First-principles data

Q: What does harmonic transition-state theory on rev-vdW-DF2 give for the surface reaction Ir(C2H4)(ads) → Ir(ads) + C2H4(ads) on Ir(111) (N precoverage 5.8 nm⁻²) (in-plane cell area 1.03 nm²) (remark: this method missed its lab check on clean surfaces' barriers; the surface itself rearranges; only an estimate, as no saddle converged)?
A: The log10 of the forward rate constant in s⁻¹ at 200 °C is -10.5, the log10 of the forward rate constant in s⁻¹ at 300 °C is -6.7, the log10 of the forward rate constant in s⁻¹ at 400 °C is -4.0 and the lg(k_rev/s⁻¹) at 300 °C, site-normalised, unit coverages is -0.4.